We ran r2SCAN-D4//ωB97X-D3(BJ) on dissociative ionization of gaseous NHCl2 into NHCl + Cl⁺ + 2 e⁻ by electron impact (remark: not checked against measurements) and found that its thermodynamic threshold energy at 0 K is 14.90 eV.
When electron-impact cracking of SiH3(CF3) gas to SiH3⁺ + CF3 + 2e⁻ is calculated with PBE0-D3(BJ)//ωB97X-D3(BJ) (remark: not checked against measurements), the thermodynamic threshold energy at 0 K is 11.63 eV.
When the production of CHF2⁻ plus CF3O by dissociative attachment of a free electron to vapor-phase CF3OCHF2 (parent molecule: difluoromethyl trifluoromethyl ether) is calculated with r2SCAN-D4//ωB97X-D3(BJ) (remark: not checked against measurements), the thermodynamic threshold energy at 0 K is 3.71 eV.
When the gas-phase electron-impact dissociative ionization FeBr + e⁻ → Br⁺ + Fe + 2e⁻ is calculated with ωB97M-V//ωB97X-D3(BJ) (remark: not checked against measurements; includes a large, rough spin-orbit shift; a ground state's spin is unsure), the thermodynamic threshold energy at 0 K is 14.37 eV.
We ran PBE0-D3(BJ)//ωB97X-D3(BJ) on the gas-phase ion-pair formation e⁻ + GaMe(O2CH) → GaMe⁺ + O2CH⁻ + e⁻ (remark: not checked against measurements) and found that its thermodynamic threshold energy at 0 K is 7.47 eV.
When the gas-phase ion-pair formation e⁻ + SiMe2(OEt)2 → SiMe(OEt)2⁺ + CH3⁻ + e⁻ is calculated with ωB97M-V//ωB97X-D3(BJ) (remark: not checked against measurements), the thermodynamic threshold energy at 0 K is 9.72 eV.
When the gas-phase dissociative electron attachment e⁻ + CF3CN → CF3C⁻ + N (parent molecule: trifluoroacetonitrile) is calculated with r2SCAN-D4//ωB97X-D3(BJ) (remark: not checked against measurements), the thermodynamic threshold energy at 0 K is 6.31 eV.
When the gas-phase ion-pair formation e⁻ + MoCp(NH2) → Mo(NH2)⁺ + Cp⁻ + e⁻ is calculated with B2GP-PLYP-D3(BJ)//ωB97X-D3(BJ) (remark: not checked against measurements), the thermodynamic threshold energy at 0 K is 9.02 eV.
We ran PBE0-D3(BJ)//ωB97X-D3(BJ) on the gas-phase dissociative electron attachment e⁻ + Mg(EtCp) → Mg + EtCp⁻ (remark: not checked against measurements) and found that its thermodynamic threshold energy at 0 K is 0.27 eV.
When dissociative ionization of gaseous RhCl(CO)3 into Rh(CO)3 + Cl⁺ + 2 e⁻ by electron impact is calculated with ωB97M-V//ωB97X-D3(BJ) (remark: not checked against measurements), the thermodynamic threshold energy at 0 K is 16.69 eV.
When the gas-phase dissociative ionization e⁻ + ZrCpH3 → ZrCpH2 + H⁺ + 2 e⁻ is calculated with PBE0-D3(BJ)//ωB97X-D3(BJ) (remark: not checked against measurements), the thermodynamic threshold energy at 0 K is 16.61 eV.
When the gas-phase dissociative ionization e⁻ + GaMe(OH2) → GaMe⁺ + H2O + 2 e⁻ is calculated with PBE0-D3(BJ)//ωB97X-D3(BJ) (remark: not checked against measurements), the thermodynamic threshold energy at 0 K is 7.92 eV.
We ran ωB97M-V//ωB97X-D3(BJ) on the gas-phase dissociative electron attachment e⁻ + Y(OMe)2 → Y(OMe) + OCH3⁻ (remark: not checked against measurements) and found that its thermodynamic threshold energy at 0 K is 2.80 eV.
We ran r2SCAN-D4//ωB97X-D3(BJ) on the gas-phase ion-pair formation e⁻ + Hf(NMe2)2(OH) → Hf(NMe2)2⁺ + OH⁻ + e⁻ (remark: not checked against measurements) and found that its thermodynamic threshold energy at 0 K is 9.55 eV.
When the gas-phase dissociative electron attachment e⁻ + pyrrolidine → NC4H8⁻ + H is calculated with PBE0-D3(BJ)//ωB97X-D3(BJ) (remark: not checked against measurements), the thermodynamic threshold energy at 0 K is 3.25 eV.
When the gas-phase ion-pair formation e⁻ + AlCl2(OtBu) → AlCl(OtBu)⁺ (rearranged) + Cl⁻ + e⁻ is calculated with B2GP-PLYP-D3(BJ)//ωB97X-D3(BJ) (remark: not checked against measurements), the thermodynamic threshold energy at 0 K is 8.46 eV.
We ran B2GP-PLYP-D3(BJ)//ωB97X-D3(BJ) on the loss of Cl⁻ from Si(CF3)Cl2 on gas-phase electron attachment to leave neutral Si(CF3)Cl (remark: not checked against measurements) and found that its thermodynamic threshold energy at 0 K is -0.28 eV.
When electron-impact cracking of H3PO4 gas to PO(OH)2⁺ + OH + 2e⁻ (parent molecule: phosphoric acid) is calculated with ωB97M-V//ωB97X-D3(BJ) (remark: not checked against measurements), the thermodynamic threshold energy at 0 K is 13.19 eV.
We ran PBE0-D3(BJ)//ωB97X-D3(BJ) on the gas-phase dipolar dissociation e⁻ + GaCl → Ga⁺ + Cl⁻ + e⁻ (remark: not checked against measurements) and found that its thermodynamic threshold energy at 0 K is 7.25 eV.
When Cl⁻ formation from gaseous NbCl5(NH3) by electron-induced ion-pair dissociation, leaving NbCl4(NH3)⁺ is calculated with ωB97M-V//ωB97X-D3(BJ) (remark: not checked against measurements), the thermodynamic threshold energy at 0 K is 6.73 eV.
We ran B2GP-PLYP-D3(BJ)//ωB97X-D3(BJ) on electron-impact cracking of SiF2(NH2) gas to SiF2⁺ + NH2 + 2e⁻ (remark: not checked against measurements) and found that its thermodynamic threshold energy at 0 K is 13.21 eV.
We ran r2SCAN-D4//ωB97X-D3(BJ) on dissociative ionization of gaseous Mo(CF3)Cl5 by electron impact to give rearranged Mo(CF3)Cl4⁺, neutral Cl and 2 outgoing electrons (remark: not checked against measurements) and found that its thermodynamic threshold energy at 0 K is 10.24 eV.
We ran r2SCAN-D4//ωB97X-D3(BJ) on the gas-phase dissociative electron attachment e⁻ + TeMe(NCO) → TeMe + NCO⁻ (remark: not checked against measurements) and found that its thermodynamic threshold energy at 0 K is -0.89 eV.
When the gas-phase dissociative ionization e⁻ + VCl3(OEt) → VCl2(OEt)⁺ + Cl + 2 e⁻ is calculated with PBE0-D3(BJ)//ωB97X-D3(BJ) (remark: not checked against measurements), the thermodynamic threshold energy at 0 K is 11.50 eV.